DFT results

Within optB88-vdW on rev-vdW-DF2 geometries, an ordered monolayer of the phosphonic acid C12H27O3P (R-PO(OH)2 → RPO3H* + H*, R = dodecyl, H* on a surface anion) on pristine AlN(10$\bar{1}$0) (remark: this kind of calculation missed its lab check; at one density or more, protons moved, so the layer isn't quite the equation's product; at one density or more, the molecules pull a cation off the surface, and may etch it) is found to have a packing density with the lowest energy per molecule among 2.59, 3.24 and 4.32 of 3.24 molecules/nm².
Within r2SCAN+rVV10 on rev-vdW-DF2 geometries, an ordered monolayer of the thiol C6H5F9S (R-SH → RS* + H*, R = 1H,1H,2H,2H-perfluorohexyl, H* on a surface anion) on bare m-HfO$_{2}$(001) surface (remark: this kind of calculation missed its lab check; at one density or more, includes a rearrangement of the surface) is found to have a packing density with the lowest energy per molecule among 1.9, 2.53 and 3.79 of 1.90 molecules/nm².
Within r2SCAN+rVV10 on rev-vdW-DF2 geometries, an ordered monolayer of the carboxylic acid C13H26O2 (R-COOH → RCOO* + H*, R = dodecyl, H* on a surface anion) on bare m-ZrO$_{2}$(001) surface (remark: this kind of calculation missed its lab check; at one density or more, includes a rearrangement of the surface) is found to have a grafting density that minimizes the energy per molecule (candidates 2.48 and 3.73) of 2.48 molecules/nm².
Within rev-vdW-DF2, an ordered monolayer of the carboxylic acid C11H5F17O2 (R-COOH → RCOO* + ½ H2, R = 1H,1H,2H,2H-perfluorodecyl) on clean Ni(111) (remark: this kind of calculation missed its lab check) is found to have a packing density with the lowest energy per molecule among 2.4, 2.75 and 3.21 of 3.21 molecules/nm².
An ordered monolayer of the carboxylic acid C13H26O2 (R-COOH → RCOO* + H*, R = dodecyl, H* on a surface anion) on clean wz-ZnO(10$\bar{1}$0) surface was studied in BEEF-vdW on rev-vdW-DF2 geometries (remark: this kind of calculation missed its lab check), where its packing density with the lowest energy per molecule among 2.98, 3.98 and 4.47 equals 2.98 molecules/nm².
Within r2SCAN+rVV10 on rev-vdW-DF2 geometries, an ordered monolayer of the carboxylic acid C19H38O2 (R-COOH → RCOO* + ½ H2, R = octadecyl) on clean Ta(110) (remark: this kind of calculation missed its lab check; at one density or more, a carboxylate has bent over, and binds through its carbon too) is found to have a packing density with the lowest energy per molecule among 3.72, 4.35 and 5.21 of 3.72 molecules/nm².
Within optB88-vdW on rev-vdW-DF2 geometries, an ordered monolayer of the thiol C18H38S (R-SH → RS* + ½ H2, R = octadecyl) on bare WC(0001), ending in W (remark: this kind of calculation missed its lab check) is found to have a packing density with the lowest energy per molecule among 3.9, 4.55 and 5.47 of 3.90 molecules/nm².
An ordered monolayer of the amine C10H6F17N (R-NH2 → RNH2*, R = 1H,1H,2H,2H-perfluorodecyl) on clean Rh(111) was studied in optB88-vdW on rev-vdW-DF2 geometries (remark: this kind of calculation missed its lab check), where its packing density with the lowest energy per molecule among 2.3, 2.68 and 3.22 equals 2.68 molecules/nm².